Simulation summary

HSE06 gives a-Al2O3/a-SiO2 interface with a nearby oxygen vacancy (5.9 Å from interface 1 in a-SiO2, coordinated by 2 Si) (remark: one site in one model; shallow levels aren't counted) a stable charge state at the VBM of amorphous Al2O3 of 2 e and an equilibrium charge state at EF = EC in a-Al2O3 of 0.00 e.